DFT results

According to r2SCAN+rVV10, MoO2Cl2 adsorbed on a full inhibitor layer of methanethiol (bound by MeSH → CH3S* + ½ H2; 7.8 per nm²), less one molecule per cell, on bare Mo(110) (1.54 nm² cell) (remark: the inhibitors move aside, over an unknown barrier) has a shortest distance from the molecule's Mo to an inhibitor's S of 2.52 Å, a shortest distance from the molecule's O to the surface's Mo of 2.03 Å, a height of the precursor's Mo above the undisturbed layer's top heavy atom of -0.8 Å and a net Bader charge of the adsorbed molecule of -1.30 e.

According to r2SCAN+rVV10, MoO2Cl2 adsorbed on a full inhibitor layer of 1,2-ethanedithiol (bound by ethanedithiol + OH* → C2H5S2* + H2O; 2.7 per nm²) on amorphous Al2O3 surface with an OH density of 7.2 nm⁻² (1.11 nm² cell) (remark: one patch of a glass that a learned potential made; the slab has a lower form) has a shortest distance from the molecule's Mo to an inhibitor's S of 2.53 Å, a height of the precursor's Mo above the undisturbed layer's top heavy atom of -1.3 Å and a net Bader charge of the adsorbed molecule of -0.31 e.